Computed values

We ran r2SCAN on Ti2MnPt9 [No. 123] and found that its shortest Ti–Pt distance is 2.70 angstrom, its distance between nearest platinum atoms is 2.75 angstrom and its shortest Mn–Pt distance is 2.77 angstrom.
When KCu2IBr2 [No. 11] is calculated with r2SCAN+rVV10, the shortest Cu–Br distance is 2.48 angstrom, the shortest Cu–I distance is 2.65 angstrom and the shortest K–Br distance is 3.26 angstrom.
We ran r2SCAN on Sc2FeSi2 [No. 71] and found that its shortest Fe–Si distance is 2.33 angstrom and its shortest Sc–Si distance is 2.80 angstrom.
When Fe2Pd7Cu2 [No. 12] is calculated with r2SCAN, the shortest Fe–Pd distance is 2.51 angstrom and the shortest Pd–Cu distance is 2.53 angstrom.